Crystal & Space group & Case & Theory & Remark & Result & experiment \\
\hline
cubic CoSi & No. 198 & (201) surface, outer planes as cut: Co/Co/Si/Si at depths of 0.0/0.2/0.3/0.6 Å & r2SCAN+rVV10//rev-vdW-DF2 & not checked against measurements & work function φ 4.5 eV & CoSi (P213): work function 4.87 eV (polycrystal) \\
wurtzite Zn0.67Mg0.33O with uncompensated vacancies on 4.17% of the O sites & - & stress-free, one quasi-random Zn32Mg16O46 cell & r2SCAN+rVV10 & not checked against measurements & a-axis lattice constant 3.221 angstrom; lattice constant c 5.107 angstrom & - \\
gas-phase dissociative ionization e⁻ + AuMe(C2H4) → AuMe⁺ + C2H4 + 2 e⁻ & - & - & CCSD(T)//ωB97X-D3(BJ) & not checked against measurements & minimum energy thermochemically required for the reaction at 0 K 10.62 eV & - \\
Li2Si & R-3m & r2SCAN structure & PBEsol + Boltzmann transport with a constant mean free path & the same calculation in r2SCAN missed its lab check; so anisotropic that a polycrystal's value can lie far from the mean & ordinary Hall coefficient R$_{0}$ at 295 K in a weak field parallel to a (negative for electron-like carriers) -4.08 ×10⁻¹⁰ m³/C; ordinary weak-field Hall coefficient at 295 K with the field along the c axis (negative for electron-like carriers) -1.89 ×10⁻¹⁰ m³/C; orientation-averaged normal Hall coefficient at 295 K (low field, negative for n-type conduction) -3.35 ×10⁻¹⁰ m³/C & - \\
elementary step AlH(CH$_{3}$)$_{2}$Cl* + Rh(CO)$_{2}$* → Rh(CH$_{3}$)(CO)$_{2}$* + AlH(CH$_{3}$)Cl* on Al/Rh-terminated RhAl(110) & - & - & harmonic transition-state theory on optB88-vdW//rev-vdW-DF2 & the same calculation in rev-vdW-DF2 missed its lab check on barriers; the barrier may be far too high, as the path may not begin at the reactant's lowest pose & log₁₀(k_−1/s⁻¹), reverse step, per site with θ = 1 for each reacting adsorbate, T = 300 °C 3.2 & - \\
In-Ga-Zn oxide (amorphous, 1:1:4 metal atomic ratio) & - & Zn atom (bonded to 4 O; 3.05 Å from the defect) at an O vacancy holding one H (charge -1; as H on metal; the missing O was bonded to 1 In, 1 Ga and 2 Zn; nearest metals Zn at 1.6 Å, In at 1.6 Å, Zn at 2.1 Å, Zn at 2.4 Å and Ga at 2.9 Å) & r2SCAN & such values missed their lab check; a learned potential made the glass; it may ionize in a larger cell; metals trap two of the electrons, and in HSE06 such forms are almost never as stable as charge +1 & C_Q(⁶⁷Zn) 14.1 MHz; asymmetry parameter of the nuclear quadrupole interaction 0.61 & - \\
pair of neutral Ca and V atoms in vacuum & - & Φ = V/V$_{C}$, with V$_{C}$ the bare-nucleus Coulomb repulsion, lowest electronic state found & scalar-relativistic r2SCAN & not checked against measurements & Coulomb screening factor for atoms 0.2 Å apart 0.266; Coulomb screening factor for atoms 0.25 Å apart 0.209; Coulomb screening factor for atoms 0.3 Å apart 0.165; Coulomb screening factor for atoms 0.35 Å apart 0.130; Coulomb screening factor for atoms 0.4 Å apart 0.104; Coulomb screening factor for atoms 0.45 Å apart 0.0839 & - \\
loss of I⁻ from VI$_{4}$ on gas-phase electron attachment to leave neutral VI$_{3}$ & - & - & ωB97M-V//ωB97X-D3(BJ) & not checked against measurements; unsure, as CCSD(T) disagrees & minimum energy thermochemically required for the reaction at 0 K -1.54 eV & - \\